Task: estimate the vdW-DF3-opt1 result for the (100) surface plane of monoclinic Au$_5$Ta (space group C2/m) (film thickness 17.9 Å).
Answer: density of states within about 0.2 eV of the Fermi level 0.467 states/eV per atom

Task: estimate the PBEsol result for the (110) surface plane of tetragonal PdCo$_2$Fe$_3$ (space group P4/mmm) (film thickness 3.8 Å).
Answer: density of states within about 0.2 eV of the Fermi level 0.817 states/eV per atom, spin polarisation near the Fermi level -57.52 % and largest spin moment on one atom 2.981 μB

Task: estimate the PBEsol result for the (11-20) surface of Ti2AgAl3 (space group P3m1) (8.7 Å film).
Answer: density of states within about 0.2 eV of the Fermi level 0.817 states/eV per atom

Task: estimate the HSE06 result for the (110) surface plane of cubic AlCoIrHf (space group F-43m) (film thickness 6.5 Å).
Answer: density of states within about 0.2 eV of the Fermi level 0.301 states/eV per atom, spin polarisation near the Fermi level 3.28 % and largest spin moment on one atom 1.692 μB

Task: estimate the MS-PBEl result for orthorhombic NiO$_2$F (space group C222$_1$) (remark: doubtful: a missing or small moment may come from starting with too little spin, or none).
Answer: density of states within about 0.2 eV of the Fermi level 0.527 states/eV per atom

Task: estimate the LDA result for the (100) surface plane of orthorhombic ordered Hf$_{0.5}$Zr$_{0.5}$Zn$_2$ (space group Immm) (film thickness 4.3 Å).
Answer: density of states within about 0.2 eV of the Fermi level 1.214 states/eV per atom

Task: estimate the HSE06 result for the (10-10) surface plane of rhombohedral ZrScN$_2$ (space group R-3m) (film thickness 9.2 Å).
Answer: density of states within about 0.2 eV of the Fermi level 0.224 states/eV per atom

Q: What does GAM give for SrNiCuSi (space group P-6m2)?
A: The density of states within about 0.2 eV of the Fermi level is 0.493 states/eV per atom.